According to GGA-PBE, trigonal In<sub>3</sub>B<sub>3</sub>Sb<sub>5</sub>As in P3m1 has a formation enthalpy of 0.29 eV/atom. At the WC level, tetragonal HfO<sub>2</sub> in P4<sub>2</sub>/nmc (biaxially strained by +2% in the (110) plane, cell otherwise fixed) shows a lowest optical-branch frequency at the BZ center (negative for an imaginary mode) of -28.58 cm⁻¹. According to GGA-PBEsol, a sheet of InGa<sub>5</sub>Te<sub>6</sub> (biaxial in-plane strain ε = +1.2%) has a theoretical band gap of 1.43 eV. According to PBE+U, Sr2SnNbO6 in P4/mmm has a near-Fermi-level density of states (DOS, window half-width ≈ 0.2 eV) of 0.302 states/eV per atom.